{"formula": "CrMnFe14", "sg": "Cmmm", "xc": "DFT-r2SCAN", "mean Cr Bader volume [Å^3]": 11.5, "mean Mn Bader volume [Å^3]": 11.5, "mean Fe Bader volume [Å^3]": 12.0}
{"formula": "monoclinic Mn2La2C3", "sg": "C2/m", "xc": "DFT-r2SCAN", "occupation n_5d per La atom": 2.1, "occupation n_4f per La atom": 0.2, "occupied La 4f band center relative to the Fermi level [eV]": -2.08, "occupation n_3d per Mn atom": 5.7, "occupied Mn 3d band center relative to the Fermi level [eV]": -2.72, "occupation n_2p per C atom": 3.2}